DFT results

r²SCAN run on Co substituting for Ni at the Σ3 (112)[11̄0] symmetric tilt grain boundary in CsCl-type NiAl, solute coverage of 1.24 nm⁻² (remark: not checked against measurements; the solute's site lies off the boundary plane) finished: segregation energy relative to the equivalent site in bulk NiAl (negative if bound), most stable site = -0.04 eV